First-principles data

AgScSe2 (P-3m1) by r²SCAN shifted to the HSE06 gap → ordinary refractive index at 589 nm 3.60, index of refraction for c-polarized light (589 nm) 3.74
wurtzite ZnPo by r²SCAN+rVV10 → CBM effective mass 0.02 m0
intermetallic Mg₂MnAu₉ (No. 123) by r2SCAN meta-GGA → density of states at the Fermi level 0.31 per eV per atom
Sc₃As₂Te (No. 139) by r2SCAN meta-GGA → interband contribution to ε2 at 0.5 eV 3.0, interband contribution to ε2 at 0.75 eV 2.0, interband contribution to ε2 at 1 eV 3.1, interband contribution to ε2 at 1.25 eV 6.0, interband contribution to ε2 at 1.5 eV 7.3, interband contribution to ε2 at 2 eV 8.7
intermetallic Zn₂Ga₅Sn (No. 71) by r2SCAN meta-GGA → energy width ΔE of the hyperbolic window 0.00 eV, mean imaginary dielectric constant ε₂ due to interband transitions at wavelengths of 800 to 2500 nm 108
strontium magnesium germanide SrMg₂Ge (No. 129) by r2SCAN meta-GGA → PDOS(EF) of strontium 4d orbitals per eV per atom of Sr 0.21, PDOS(EF) of germanium 4s orbitals per eV per atom of Ge 0.011, PDOS(EF) of germanium 4p orbitals per eV per atom of Ge 0.042
cesium lithium neptunium oxide Cs₂LiNp₃O₁₂ (No. 166) by r2SCAN meta-GGA → density of states effective mass for electrons 22 m0, Nc at room temperature 2.6e+21 per cm³, energy offset of the second conduction band from the first 0.00 eV, hole effective mass mh* 3.8 m0, hole DOS effective mass 3.9 m0, 300 K effective density of valence-band states NV 1.9e+20 per cm³
cesium copper fluoride CsCuF₄ (No. 140) by r²SCAN shifted to the HSE06 gap → long-wavelength index of refraction 1.54, high-frequency relative permittivity 2.36, refractive index at a wavelength of 589 nm 1.56, long-wavelength refractive-index anisotropy 0.104, birefringence at 589 nm 0.117, Abbe's number 29
intermetallic Sr₃Ag₉Zn₂ (No. 71) by r2SCAN meta-GGA → interband contribution to ε2 at 0.5 eV 108, interband contribution to ε2 at 0.75 eV 57, interband contribution to ε2 at 1 eV 39, interband contribution to ε2 at 1.25 eV 27, interband contribution to ε2 at 1.5 eV 18, interband contribution to ε2 at 2 eV 10
NbVO4 (P21/c) by r²SCAN+U → C44 105 GPa, C55 103 GPa, C66 141 GPa, C15 2.9 GPa, C25 -7.0 GPa, C35 2.9 GPa
potassium platinum oxide K₃Pt₂O₄ (No. 63) by r2SCAN meta-GGA → logarithmic volume derivative of the magnetic moment 0.06, hydrostatic bulk modulus 43.6 GPa
sodium cerium terbium selenide Na₂CeTbSe₄ (No. 10) by r²SCAN+rVV10 → E(VB) − E(VB−1) in the spin channel of the valence-band maximum 1.52 eV, energy separation between the spin-up and spin-down valence-band maxima 1.54 eV